DFT results

| Compound | Symmetry | Functional | Result | measured |
|---|---|---|---|---|
| ReNbCrBa2KO9 | P63mc, no. 186 | DFT-r2SCAN | density ρ 6.57 g cm⁻³; E_compound − E_competing phases 37 meV atom⁻¹; E_coh 5.84 eV atom⁻¹; DOS at EF 0.26 per eV per atom | - |
| SnNb2Ta | Ama2, no. 40 | DFT-r2SCAN | density ρ 10.83 g cm⁻³; E_compound − E_competing phases 2 meV atom⁻¹; E_coh 6.20 eV atom⁻¹; DOS at EF 1.23 per eV per atom | - |
| Tl8YBi7O16 | P2 | DFT-r2SCAN | density ρ 8.24 g cm⁻³; E_compound − E_competing phases 84 meV atom⁻¹; E_coh 3.76 eV atom⁻¹ | - |
| Sc4TiP5 | P63/mmc | DFT-r2SCAN | density ρ 3.52 g cm⁻³; E_coh 5.34 eV atom⁻¹; DOS at EF 0.216 per eV per atom | - |
| AuCu3O2 | I4132, no. 214 | r2SCAN+U | density ρ 8.24 g cm⁻³; E_compound − E_competing phases 121 meV atom⁻¹ | - |
| AcTiO3 | Pnma | DFT-r2SCAN | density ρ 8.30 g cm⁻³; E_compound − E_competing phases -28 meV atom⁻¹; E_coh 6.84 eV atom⁻¹ | - |
| PdMgO3 | P21/c, no. 14 | r2SCAN+rVV10 | density ρ 5.94 g cm⁻³; E_compound − E_competing phases 42 meV atom⁻¹; E_coh 4.47 eV atom⁻¹ | - |
| BeLiNaF4 | I-4, no. 82 | DFT-r2SCAN | density ρ 2.49 g cm⁻³; E_compound − E_competing phases 38 meV atom⁻¹; E_coh 4.68 eV atom⁻¹ | - |
| Ca2Al3Hf18N23 | R3m | DFT-r2SCAN | density ρ 11.41 g cm⁻³; E_compound − E_competing phases 42 meV atom⁻¹; E_coh 7.03 eV atom⁻¹; DOS at EF 0.22 per eV per atom | - |
| Tl4BaSe7 | Pmn21 | r2SCAN+rVV10 | density ρ 6.87 g cm⁻³; E_compound − E_competing phases 83 meV atom⁻¹; E_coh 3.13 eV atom⁻¹ | - |
| Zn5Y | P6/mmm, no. 191 | DFT-r2SCAN | density ρ 6.95 g cm⁻³; E_compound − E_competing phases -5 meV atom⁻¹; E_coh 2.25 eV atom⁻¹; DOS at EF 0.29 per eV per atom | - |
| LiGa3As2Se2 | P-4m2 | r2SCAN+rVV10 | density ρ 4.79 g cm⁻³; E_compound − E_competing phases 13 meV atom⁻¹; E_coh 3.51 eV atom⁻¹ | - |
| Sc2BO | Cmcm, no. 63 | DFT-r2SCAN | density ρ 4.00 g cm⁻³; E_compound − E_competing phases 72 meV atom⁻¹; E_coh 6.15 eV atom⁻¹; DOS at EF 0.30 per eV per atom | - |
| AuCaO2 | Cmce, no. 64 | DFT-r2SCAN | density ρ 7.92 g cm⁻³; E_compound − E_competing phases 83 meV atom⁻¹; E_coh 4.51 eV atom⁻¹ | - |
| Ac4La2O6Te3 | Fmmm, no. 69 | r2SCAN+rVV10 | density ρ 7.80 g cm⁻³; E_compound − E_competing phases 4 meV atom⁻¹; E_coh 6.55 eV atom⁻¹ | - |
| YCu2Ge2 | I4/mmm | DFT-r2SCAN | density ρ 7.19 g cm⁻³; E_compound − E_competing phases -46 meV atom⁻¹; E_coh 4.49 eV atom⁻¹; DOS at EF 0.22 per eV per atom | - |
| RhVO4 (rhodium vanadate) | Cmcm, no. 63 | r2SCAN+U | density ρ 5.02 g cm⁻³; E_compound − E_competing phases -25 meV atom⁻¹ | - |
| Bi2Cd | Pa-3, no. 205 | r2SCAN+rVV10 | density ρ 9.49 g cm⁻³; E_compound − E_competing phases 150 meV atom⁻¹; E_coh 1.99 eV atom⁻¹; DOS at EF 0.44 per eV per atom | - |
| NiCoFe2 | P2/m, no. 10 | DFT-r2SCAN | density ρ 8.33 g cm⁻³; E_compound − E_competing phases 40 meV atom⁻¹; E_coh 4.80 eV atom⁻¹; DOS at EF 0.39 per eV per atom | - |
| karrooite (magnesium dititanate) | - | DFT-r2SCAN | density ρ 3.66 g cm⁻³; E_compound − E_competing phases -2 meV atom⁻¹; E_coh 6.44 eV atom⁻¹ | density 3.66 g/cm³ (theoretical full density) |
| FeAsO4 (ferric arsenate) | I41md, no. 109 | r2SCAN+U | density ρ 5.47 g cm⁻³; E_compound − E_competing phases 64 meV atom⁻¹ | FeAsO4 (monoclinic, P21/c): density 4.32 g/cm³ (single crystal, specific gravity) |
| CoRePa | Imma, no. 74 | DFT-r2SCAN | density ρ 15.69 g cm⁻³; E_compound − E_competing phases 68 meV atom⁻¹; E_coh 6.36 eV atom⁻¹; DOS at EF 1.10 per eV per atom | - |
| Ti2Mg4O3N3 | P-3m1, no. 164 | DFT-r2SCAN | density ρ 4.13 g cm⁻³; E_compound − E_competing phases 4 meV atom⁻¹; E_coh 5.59 eV atom⁻¹; DOS at EF 0.12 per eV per atom | - |
| perovskite NiLaO3 | R-3c, no. 167 | DFT-PBEsol | density ρ 7.46 g cm⁻³; E_compound − E_competing phases -58 meV atom⁻¹; DOS at EF 0.38 per eV per atom | density 7.219 g/cm³ (rhombohedral) |